First-principles data

formula & symmetry & functional & average nearest-neighbor distance at the 6-coordinate K site [Å] \\
\hline
monoclinic K4HCl2Br & #10 & DFT (r2SCAN) & 3.146 \\
monoclinic K4AuI2Cl & #10 & DFT (r2SCAN) & 3.399 \\
monoclinic K2CN2 (potassium carbodiimide) & #12 & hybrid DFT (HSE06) & 2.900 \\